First-principles data

isolated slab with 3 metal-atom layers built from bulk ferroelectric Pca21 ZrO₂ in the (111) orientation, polar axis c, 1×2 cell, with 1 × (O²⁻ added on the positive face and O²⁻ taken off on the negative face) per 92 Å² cell / r2SCAN+rVV10 (remark: not checked against measurements) / cation interlayer distance d_1,2, counted from the positive polar face: 3.019 Å / cation interlayer distance d_2,3, counted from the positive polar face: 2.950 Å